Q: What does LAK on r²SCAN geometries give for a Zn atom (bonded to 4 O; to 5 O without the defect; 3.81 Å from the defect) at an O vacancy (charge 0; the missing O was bonded to 2 In and 1 Ga; nearest metals In at 1.5 Å, In at 2.0 Å, Ga at 2.9 Å, Ga at 3.2 Å and In at 3.2 Å) in low-density a-InGaZnO₄ (ρ = 5.53 g/cm³) (remark: such values missed their lab check; a learned potential made the glass)?
A: The ⁶⁷Zn quadrupole coupling C_Q (eQV_zz/h) is -22.0 MHz.